{"compound": "HfC", "space_group": "Fm-3m", "system": "Y migration by the vacancy mechanism, on Hf's site, paired with a vacancy of Hf", "method": "RPBE on r2SCAN geometries", "remark": "not checked against measurements; a lower path may be missing; activation energies built on it missed their lab check", "migration barrier (in all three dimensions) [eV]": 4.98, "top of the highest hop in which the guest moves (above the lowest guest-vacancy pair) [eV]": 3.55}
{"compound": "hexagonal TaN", "space_group": "P-6m2", "system": "Ca diffusion by exchange with a vacancy, substitutional on the Ta site, paired with V_Ta", "method": "optB86b-vdW on r2SCAN geometries", "remark": "not checked against measurements; a structure wasn't relaxed in its final electronic state; activation energies built on it missed their lab check", "migration barrier (within the (001) plane) [eV]": 3.80, "upper bound on the migration barrier (in all three dimensions) [eV]": 4.14, "top of the highest hop in which the guest moves (above the lowest guest-vacancy pair) [eV]": 1.10}
{"compound": "diffusion of the pair of substitutional S and a vacancy on Si sites in bulk C11b MoSi2", "method": "DFT-PBEsol", "remark": "not checked against measurements", "migration barrier [eV]": 1.12}
{"compound": "orthorhombic MoN", "space_group": "Pnma", "system": "Y diffusion by exchange with a vacancy, Mo-site substitution plus Mo vacancy, b < c < a cell convention", "method": "PBEsol on r2SCAN geometries", "remark": "not checked against measurements; the perfect host can distort, which makes this less sure; a structure wasn't relaxed in its final electronic state; activation energies built on it missed their lab check", "migration barrier (along [010]) [eV]": 3.45, "upper bound on the migration barrier (within the (100) plane) [eV]": 3.75, "upper bound on the migration barrier (in all three dimensions) [eV]": 3.84, "top of the highest hop in which the guest moves (above the lowest guest-vacancy pair) [eV]": 1.02}